{"compound": "ScHf9Ir3Si", "space_group": "P63/mmc", "method": "DFT (r2SCAN)", "ΔHf [eV/atom]": -0.57}
{"compound": "hexagonal PtCo3", "space_group": "P63/mmc", "method": "DFT (r2SCAN)", "ΔHf [eV/atom]": -0.09}
{"compound": "orthorhombic MnO2H2", "space_group": "P212121", "method": "DFT-PBE", "ΔHf [eV/atom]": -1.14, "experiment": "MnO2H2 (P-3m1): formation enthalpy -166.2 kcal/mol, or -1.441 eV/atom (298 K)"}
{"compound": "rhombohedral V3CrO6", "space_group": "R3", "method": "r2SCAN+U", "ΔHf [eV/atom]": -2.47}
{"compound": "NbReSi4", "space_group": "P4/mmm", "method": "DFT (r2SCAN)", "ΔHf [eV/atom]": -0.39}
{"compound": "orthorhombic AlPtCa", "space_group": "Pnma", "method": "DFT (r2SCAN)", "ΔHf [eV/atom]": -1.03}
{"compound": "trigonal Bi4GeTe7", "space_group": "P-3m1", "method": "r2SCAN+D4", "ΔHf [eV/atom]": -0.23, "experiment": "formation enthalpy -0.165 eV/atom"}
{"compound": "tetragonal CrSr2O4", "space_group": "I4/mmm", "method": "r2SCAN+U", "ΔHf [eV/atom]": -2.80}